Calculated properties

1. La2O2Te in No. 139: r2SCAN formation enthalpy -3.30 eV/atom
2. AgTe2 in No. 5: r2SCAN formation enthalpy 0.04 eV/atom
3. double perovskite La2LiSbO6: r2SCAN formation enthalpy -2.87 eV/atom
4. HgCsBO3 in No. 198: HSE06 formation enthalpy -1.58 eV/atom
5. orthorhombic SnCsBr3 in No. 62: r²SCAN+rVV10 formation enthalpy -1.36 eV/atom
6. AuLi2 in No. 191: r2SCAN formation enthalpy -0.45 eV/atom
7. CuYGe2 in No. 63: r2SCAN formation enthalpy -0.56 eV/atom
8. SnPdTe in No. 29: r²SCAN+rVV10 formation enthalpy -0.45 eV/atom
9. Sb3AsO6 in No. 2: r²SCAN+rVV10 formation enthalpy -1.40 eV/atom
10. Hg3SiF6 in R-3: optB86b-vdW formation enthalpy -2.15 eV/atom
11. MgCa3Si2 in No. 31: r²SCAN+rVV10 formation enthalpy -0.51 eV/atom
12. TlPd in No. 191: r2SCAN formation enthalpy -0.25 eV/atom